## hydrolysis of the Si–O bond in SiH(OH)₂–OSiH₃ (hydrogen silsesquioxane cluster model) in water, extra explicit H2O: 3, medium: pure water, mechanism: associative
LC-ωPBE-D3(BJ)/SMD//B3LYP-D4 results
remark: this method missed its lab check
Gibbs energy barrier at 25 °C (largest rise from the reactants or any minimum reached first): 81.3 kJ/mol
log10 of the Eyring rate per bond in s⁻¹ (25 °C, in pure water): -1.4

## H₂SO₄-assisted hydrolysis of the Si–O bond in the SiO₂ cluster model Si(OSiH₃)F₂-OSiH₃ in aqueous solution, reactants plus 3 explicit H2O, preformed etchant complex conc. 1 M, associative mechanism
r2SCAN-D4/SMD//B3LYP-D4 results
remark: this method missed its lab check
Gibbs energy barrier at 25 °C (largest rise from the reactants or any minimum reached first): 58.6 kJ/mol
log10 of the Eyring rate per bond in s⁻¹ (25 °C, 1 mol/L of preassociated etchant): 2.5

## aqueous cleavage of the Si-N bond of Si(NH2)2F-NHSiH3 (a cluster model of silicon nitride) by acetic acid, 3 additional explicit water molecules, 1 M etchant, associative mechanism
r2SCAN-D4/SMD//B3LYP-D4 results
remark: this method missed its lab check; probably overstates the barrier, as another protonated group would leave first; ωB97M-V's Si-N barriers are far below those from measured etch rates
Gibbs energy barrier at 25 °C (largest rise from the reactants or any minimum reached first): 47.5 kJ/mol
log10 of the Eyring rate per bond in s⁻¹ (25 °C, 1 mol/L of etchant): 4.5

## aqueous oxidation of the Ge-Ge bond of GeH(GeH3)(SiH3)-GeH3 (a cluster model of SiGe) by HO2⁻, one-step oxidation, [etchant] = 1 M, 3 extra explicit H2O
LC-ωPBE-D3(BJ)/SMD//B3LYP-D4 results
remark: this method missed its lab check; ωB97M-V's barriers for Ge and SiGe are far above those from measured etch rates
Gibbs energy barrier at 25 °C (largest rise from the reactants or any minimum reached first): 152.1 kJ/mol
log10 of the Eyring rate per bond in s⁻¹ (25 °C, 1 mol/L of etchant): -13.9

## the aqueous cleavage of the In-O bond of In(OH)2(H2O)-OIn(OH)2(H2O) (a cluster model of In2O3) by acid hydrolysis with H3O⁺, 3 further explicit waters, etchant at 1 mol/L, hydrolysis
LC-ωPBE-D3(BJ)/SMD//B3LYP-D4 results
remark: this method missed its lab check; the metal has fewer neighbors than in many solids, so may react far more easily than its film; the metal may hold too few waters; ωB97M-V's barriers on metals are below measured ones; forms with a further bridge, which can be much lower, were left out
Gibbs energy barrier at 25 °C (largest rise from the reactants or any minimum reached first): 48.6 kJ/mol
log10 of the Eyring rate per bond in s⁻¹ (25 °C, 1 mol/L of etchant): 4.3

## the aqueous cleavage of the Ge-Si bond of GeH-Si at a corner of a ten-atom cage cut from silicon and capped with H, as on a (111) face, with Si elsewhere (a cluster model of SiGe) by OH⁻, 3 further explicit waters, etchant at 1 mol/L, direct path with no adduct
ωB97M-V/C-PCM//B3LYP-D4 results
remark: this method missed its lab check; ωB97M-V's barriers for Ge and SiGe are far above those from measured etch rates
Gibbs energy barrier at 25 °C (largest rise from the reactants or any minimum reached first): 123.8 kJ/mol
log10 of the Eyring rate per bond in s⁻¹ (25 °C, 1 mol/L of etchant): -8.9

## aqueous oxidation of the Si-Si bond of Si(SiH3)(CH3)(OH)-SiH3 (a cluster model of silicon with carbon) by HO2⁻, with 3 extra water molecules treated explicitly, 1 mol L⁻¹ etchant, oxidation via a multistep mechanism
DLPNO-CCSD(T)/CBS//B3LYP-D4 plus ωB97M-V/SMD solvation results
remark: this method missed its lab check
Gibbs energy barrier at 25 °C (largest rise from the reactants or any minimum reached first): 43.0 kJ/mol
log10 of the Eyring rate per bond in s⁻¹ (25 °C, 1 mol/L of etchant): 5.3

## aqueous cleavage of the Si-H bond of Si(BH3⁻)(SiH3)(OH)-H (a cluster model of silicon with boron) by water, 3 further explicit waters, in pure water, an alternative to the lowest path found, dissociative path
PBE0-D3(BJ)/SMD//B3LYP-D4 results
remark: this method missed its lab check; rough, as a constrained structure stands in for a saddle
Gibbs energy barrier at 25 °C (largest rise from the reactants or any minimum reached first): 137.0 kJ/mol